r2SCAN gives an O atom (bonded to 1 In and 2 Ga; 3.48 Å from the defect) at interstitial H (charge -1; as a hydroxyl; nearest metals Zn at 2.4 Å, Ga at 2.4 Å, Ga at 2.5 Å, In at 2.7 Å and Zn at 2.7 Å) in InGaZnO₄ (amorphous, quench rate = 270 K/ps) (remark: not checked against measurements; a learned potential made the glass; the structure isn't a minimum in HSE06; it may ionize in a larger cell; metals trap two of the electrons, and in HSE06 such forms are almost never as stable as charge +1; without the cell's charged background, about 0.2 eV higher per unit of positive charge; with the core hole its sign may differ) an O 1s binding energy shift in the initial-state approximation, relative to the O mean in the pristine film of 0.26 eV and an O 1s binding energy shift in the initial-state approximation, relative to the same atom without the defect of -0.03 eV.